Calculated properties

PBEsol gives the band of the torsion of OH bonded to Si (one mode per cell) at the reacting site after the step O-Ru(C5H5)* + H2O + H2O → O-Ru(OH)* + CpH + H2O (earlier: RuCp2 binds at O-H and loses Cp as CpH) on α-cristobalite SiO<sub>2</sub>(101) surface with 4.9 single silanol groups per nm² (computational cell 1.6 nm² in area) (remark: not checked against measurements; the product may have lower forms) an infrared intensity I<sub>⊥</sub> (per cell, field perpendicular to the surface plane) of 1.6 km/mol.